DFT results

When a neutral As atom on Si's site in Si(111) surface covered with adsorbed hydrogen (1.15 nm² slab cell) is calculated with rev-vdW-DF2//r²SCAN+rVV10 (remark: r2SCAN+rVV10 missed its lab check), the segregation energy from the eighth atomic layer to the top atomic layer (negative if favourable) is 0.37 eV, the segregation energy from the eighth atomic layer to the second atomic layer (negative if favourable) is 0.06 eV, the segregation energy from the eighth atomic layer to the third atomic layer (negative if favourable) is 0.06 eV, the segregation energy from the eighth atomic layer to the fourth atomic layer (negative if favourable) is 0.02 eV and the segregation energy from the eighth atomic layer to the top atomic layer, with that site's H gone to the gas as ½ H2 (negative if favourable) is -0.73 eV.
We ran r²SCAN+rVV10 on a neutral Ga atom on Si's site in Si(111) surface covered with adsorbed hydrogen (1.15 nm² slab cell) (remark: this method missed its lab check) and found that its segregation energy from the eighth atomic layer to the top atomic layer (negative if favourable) is 0.26 eV, its segregation energy from the eighth atomic layer to the second atomic layer (negative if favourable) is 0.12 eV, its segregation energy from the eighth atomic layer to the third atomic layer (negative if favourable) is -0.01 eV, its segregation energy from the eighth atomic layer to the fourth atomic layer (negative if favourable) is 0.01 eV and its segregation energy from the eighth atomic layer to the top atomic layer, with that site's H gone to the gas as ½ H2 (negative if favourable) is 0.05 eV.
We ran HSE06-D3(BJ)//r²SCAN+rVV10 on a neutral P atom on Si's site in Si(111) surface covered with adsorbed hydrogen (1.15 nm² slab cell) (remark: r2SCAN+rVV10 missed its lab check) and found that its segregation energy from the eighth atomic layer to the top atomic layer (negative if favourable) is 0.16 eV, its segregation energy from the eighth atomic layer to the second atomic layer (negative if favourable) is -0.03 eV, its segregation energy from the eighth atomic layer to the third atomic layer (negative if favourable) is 0.01 eV, its segregation energy from the eighth atomic layer to the fourth atomic layer (negative if favourable) is 0.01 eV and its segregation energy from the eighth atomic layer to the top atomic layer, with that site's H gone to the gas as ½ H2 (negative if favourable) is -0.53 eV.
We ran r²SCAN+rVV10 on a neutral In atom on Si's site in Si(111) surface covered with adsorbed hydrogen (1.15 nm² slab cell) (remark: this method missed its lab check) and found that its segregation energy from the eighth atomic layer to the top atomic layer (negative if favourable) is 0.05 eV, its segregation energy from the eighth atomic layer to the second atomic layer (negative if favourable) is -0.02 eV, its segregation energy from the eighth atomic layer to the third atomic layer (negative if favourable) is -0.16 eV, its segregation energy from the eighth atomic layer to the fourth atomic layer (negative if favourable) is -0.03 eV and its segregation energy from the eighth atomic layer to the top atomic layer, with that site's H gone to the gas as ½ H2 (negative if favourable) is -0.08 eV.
When a neutral P atom on As's site in clean GaAs(001)-c(4×4)β surface (1.28 nm² slab cell) is calculated with ωB97M-V//r²SCAN+rVV10 (remark: r2SCAN+rVV10 missed its lab check), the segregation energy from the eighth atomic layer to the top atomic layer (negative if favourable) is 0.37 eV, the segregation energy from the eighth atomic layer to the second atomic layer (a fourfold site next to two anions) (negative if favourable) is 0.08 eV, the segregation energy from the eighth atomic layer to the second atomic layer (a threefold site next to one anion) (negative if favourable) is 0.24 eV, the segregation energy from the eighth atomic layer to the fourth atomic layer (negative if favourable) is -0.10 eV and the segregation energy from the eighth atomic layer to the sixth atomic layer (negative if favourable) is 0.01 eV.
We ran r²SCAN+rVV10 on a neutral C atom on As's site in clean GaAs(001)-c(4×4)α surface (1.28 nm² slab cell) (remark: this method missed its lab check; may include the trapping of the dopant's carrier) and found that its segregation energy from the eighth atomic layer to the top atomic layer (negative if favourable) is 0.28 eV, its segregation energy from the eighth atomic layer to the second atomic layer (a fourfold site) (negative if favourable) is -0.38 eV, its segregation energy from the eighth atomic layer to the second atomic layer (a fourfold site next to two anions) (negative if favourable) is 0.26 eV, its segregation energy from the eighth atomic layer to the second atomic layer (a threefold site) (negative if favourable) is 0.36 eV, its segregation energy from the eighth atomic layer to the second atomic layer (a threefold site next to one anion) (negative if favourable) is 0.12 eV and its segregation energy from the eighth atomic layer to the fourth atomic layer (negative if favourable) is -0.32 eV.
When a neutral P atom on Ge's site in H-covered Ge(111) (1.25 nm² cell) is calculated with r²SCAN+rVV10 (remark: this method missed its lab check), the segregation energy from the eighth atomic layer to the top atomic layer (negative if favourable) is -0.16 eV, the segregation energy from the eighth atomic layer to the second atomic layer (negative if favourable) is -0.03 eV, the segregation energy from the eighth atomic layer to the third atomic layer (negative if favourable) is -0.01 eV, the segregation energy from the eighth atomic layer to the fourth atomic layer (negative if favourable) is 0.03 eV and the segregation energy from the eighth atomic layer to the top atomic layer, with that site's H gone to the gas as ½ H2 (negative if favourable) is -0.89 eV.
We ran rev-vdW-DF2//r²SCAN+rVV10 on a neutral Bi atom on As's site in clean GaAs(001)-c(4×4)β (1.28 nm² cell) (remark: r2SCAN+rVV10 missed its lab check) and found that its segregation energy from the eighth atomic layer to the top atomic layer (negative if favourable) is -1.35 eV, its segregation energy from the eighth atomic layer to the second atomic layer (a fourfold site next to two anions) (negative if favourable) is -0.59 eV, its segregation energy from the eighth atomic layer to the second atomic layer (a threefold site next to one anion) (negative if favourable) is -0.96 eV, its segregation energy from the eighth atomic layer to the fourth atomic layer (negative if favourable) is -0.24 eV and its segregation energy from the eighth atomic layer to the sixth atomic layer (negative if favourable) is 0.03 eV.
We ran rev-vdW-DF2//r²SCAN+rVV10 on a neutral C atom on Ge's site in H-covered Ge(111) (1.25 nm² cell) (remark: r2SCAN+rVV10 missed its lab check) and found that its segregation energy from the eighth atomic layer to the top atomic layer (negative if favourable) is -1.2 eV, its segregation energy from the eighth atomic layer to the second atomic layer (negative if favourable) is -0.51 eV, its segregation energy from the eighth atomic layer to the third atomic layer (negative if favourable) is -0.26 eV and its segregation energy from the eighth atomic layer to the fourth atomic layer (negative if favourable) is -0.05 eV.
When a neutral C atom on Si's site in Si(111) surface covered with adsorbed hydrogen (1.15 nm² slab cell) is calculated with rev-vdW-DF2//r²SCAN+rVV10 (remark: r2SCAN+rVV10 missed its lab check), the segregation energy from the eighth atomic layer to the top atomic layer (negative if favourable) is -0.83 eV, the segregation energy from the eighth atomic layer to the second atomic layer (negative if favourable) is -0.60 eV, the segregation energy from the eighth atomic layer to the third atomic layer (negative if favourable) is -0.26 eV and the segregation energy from the eighth atomic layer to the fourth atomic layer (negative if favourable) is -0.07 eV.
We ran r²SCAN+rVV10 on a neutral Ga atom on Ge's site in Ge(111) surface covered with adsorbed hydrogen (1.25 nm² slab cell) (remark: this method missed its lab check) and found that its segregation energy from the eighth atomic layer to the top atomic layer (negative if favourable) is 0.22 eV, its segregation energy from the eighth atomic layer to the second atomic layer (negative if favourable) is 0.11 eV, its segregation energy from the eighth atomic layer to the third atomic layer (negative if favourable) is 0.03 eV, its segregation energy from the eighth atomic layer to the fourth atomic layer (negative if favourable) is 0.03 eV and its segregation energy from the eighth atomic layer to the top atomic layer, with that site's H gone to the gas as ½ H2 (negative if favourable) is 0.28 eV.